Task: estimate the r²SCAN result for Ba3GeO5 (space group P4/ncc) (remark: without LO-TO splitting).
Answer: highest optical phonon frequency at Γ 768 cm^-1

Q: What does r²SCAN+U give for Sr4CoNbO8 (strontium cobalt niobium oxide) (space group Cmmm)?
A: The mean Sr on-site force constant is 121 N/m, the mean Co on-site force constant is 438 N/m, the mean Nb on-site force constant is 527 N/m and the mean O on-site force constant is 188 N/m.

Task: estimate the r²SCAN result for SrSi(BO3)2 (space group R-3).
Answer: rms vibrational amplitude of oxygen in the c direction at 298 K 0.091 Å and √⟨u_⊥c²⟩ of O at 298 K 0.068 Å

Task: estimate the HSE result for palladous sulfate (PdSO4) (space group C2/c).
Answer: optical permittivity ε_opt 3.17, optical index n 1.78, double refraction 0.166, electronic zero-frequency reflectivity R(0) 0.079 and clamped-ion polarisability 8.54 Å³ per formula unit